DFT results

At the r²SCAN level, an O atom (bonded to 3 In and 1 Ga at 1.85 to 2.30 Å) in amorphous InGaZnO4 generated with a cooling rate of 3 K/ps (melt-quench model no. 8, without defects) (remark: such values missed their lab check; a learned potential made the glass) shows a C_Q(¹⁷O) of -3.19 MHz and a quadrupolar asymmetry parameter η_Q of 0.10.